DFT results

3R-TaS₂ by r2SCAN → plasma energy (minimum over polarisation directions) 0.60 eV, ratio of the second-largest to the largest principal plasma energy 1, solar absorptivity of a planar surface 69 %, visible light transmittance of a film 10 nm thick 72 %, LSPR quality factor −ε′/ε″ (λ = 633 nm) 0.00, 633 nm reflectivity 22 %
perovskite CaSnO₃ by r2SCAN → κ_lat along the a axis at 300 K from the phonon Boltzmann equation in r2SCAN 6.58 W m-1 K-1, lattice thermal cond. κ_latt ∥ b (T = 300 K, r2SCAN, Boltzmann eq.) 7.06 W m-1 K-1, κph ∥ c (300 K, BTE, r2SCAN) 6.94 W m-1 K-1, thermal-conductivity-weighted median phonon mean free path at 300 K from r2SCAN BTE calculations 33.8 nm, Tr(κL)/3 of the isotopically pure material at 300 K (BTE, r2SCAN functional) 6.93 W m-1 K-1, four-phonon scattering fraction for heat-carrying modes at 300 K from the Boltzmann transport equation with r2SCAN 12.8 % [experimental value: thermal conductivity 0.0302 W/(cm K) (317.9 K, specimen density 5.08 g/cm3, 0.57% water absorption, second run)]
ZrTa₄N in I4/mmm, #139, spin-orbit: if heavy by Ziman's formula (on r²SCAN's electron-phonon coupling, with PBEsol's spin-orbit correction) → temperature coefficient of the phonon-limited resistivity at 300 K (r2SCAN, with any spin-orbit correction) 0.362 % per K
(1 0 1)-oriented ZnAs surface in Pbca, #61 by r²SCAN+rVV10 → surface energy γ 0.76 J m-2
Ti₄FeZn in P4/mmm, #123 by r2SCAN → width of the energy window where the principal components of Re ε differ in sign 0.00 eV, chroma in the L*a*b* color space 2, L* 80, CIELAB a* 1, b* 2, plasma energy (minimum over polarisation directions) 2.36 eV
LiCr₂Mo₃O₁₂ in P1̄, #2 by r²SCAN+U → density 3.99 g/cm³, formation energy with respect to competing phases 52 meV/atom
Sc6As5Te in C2/m by r2SCAN → bulk elastic modulus 88 GPa
CuZn3InS5 in C2221 by DD-r²SCANH with spin-orbit coupling → calculated band gap Eg 2.45 eV